Computed values

Formula & Symmetry & Case & Theory & Remark & E$_{surf}$ [J m⁻²] \\
\hline
VCrPt4 & C2/m & (100) surface, 16.8 Å film & PBE & not the ground state & 1.99 \\
Si$_2$CGe & P$\bar{4}$m2, tetragonal & (100) facet, 15.6 Å film & PBE & doubtful: it includes the strain energy of another functional's geometry & 0.28 \\
Ge$_5$SiC$_2$ & P3m1, trigonal & (11$\bar{2}$0) facet, 5.4 Å film & PBEsol & - & 0.74 \\
AuBe & P213 & (001) surface, 11.6 Å film & PET-MAD-S 1.6 (machine-learned potential) & - & 1.25 \\
Ag$_4$Te$_3$ & R$\bar{3}$m, rhombohedral & (10$\bar{1}$1) facet, 7.2 Å film & PET-MAD-S 1.6 (machine-learned potential) & - & 0.21 \\
Mg$_3$NiC$_4$ & Immm, orthorhombic & (010) facet, 4.3 Å film & PBE & doubtful: it includes the strain energy of another functional's geometry & 0.49 \\
CuAl6 & C2/m & (100) surface, 13.3 Å film & PET-OMAD-S (machine-learned potential) & - & 1.09 \\
wurtzite aluminum nitride & P6$_3$mc, hexagonal & (10$\bar{1}$0) facet, 5.4 Å film & PW91 & doubtful: it includes the strain energy of another functional's geometry & 1.98 \\
W$_5$Mo & Cmmm, orthorhombic & (010) facet, 4.5 Å film & EAM (force field) & - & 2.49 \\
MgZnO$_2$ & P3m1, trigonal & (11$\bar{2}$0) facet, 4.9 Å film & rigid-ion Morse (force field) & - & 1.27 \\
Ti$_3$CN$_2$ & C2/m, monoclinic & (100) facet, 13.5 Å film & SevenNet-l3i5 (machine-learned potential) & - & 2.79 \\
PtNiGe & Pmmn & (100) surface, 7.0 Å film & PBEsol & - & 1.44 \\
wurtzite aluminum arsenide & - & (11$\bar{2}$0) facet, 10.0 Å film & PBEsol & - & 0.73 \\
TiNiCu & I4mm, tetragonal & (110) facet, 6.5 Å film & EAM (force field) & - & 1.61 \\
TaNbC$_2$ & P$\bar{6}$m2, hexagonal & (11$\bar{2}$0) facet, 7.4 Å film & PBE & doubtful: it includes the strain energy of another functional's geometry & 2.29 \\
MgZn$_3$S$_2$Se$_2$ & P3m1, trigonal & (11$\bar{2}$0) facet, 5.9 Å film & MACE-MPA-0 (machine-learned potential) & - & 0.33 \\
IrCuGe$_2$ & Pnnm, orthorhombic & (010) facet, 9.8 Å film & PBEsol & - & 1.36 \\
alpha-GeTe & R3m & (11-20) surface, 4.2 Å film & PW91 & doubtful: it includes the strain energy of another functional's geometry & 0.15 \\
akimotoite (magnesium metasilicate) & - & (0001) facet, 4.6 Å film & revTPSS & doubtful: it includes the strain energy of another functional's geometry & 1.19 \\
zinc-blende gallium antimonide & F$\bar{4}$3m, cubic & (110) facet, 4.3 Å film & LAK & doubtful: it includes the strain energy of another functional's geometry & 0.43 \\
Fe2CoNi2 & I4/mmm & (110) surface, 5.2 Å film & EAM (force field) & - & 1.79 \\
beta-tin nitride & - & (0001) facet, 3.5 Å film & PBEsol+D3 & doubtful: it includes the strain energy of another functional's geometry & 0.98 \\
Ti2CN & C2/m & (010) surface, 6.0 Å film & PBE & doubtful: it includes the strain energy of another functional's geometry & 3.31 \\
NiCu5 & P4/mmm & (110) surface, 3.6 Å film & PBEsol & - & 2.00 \\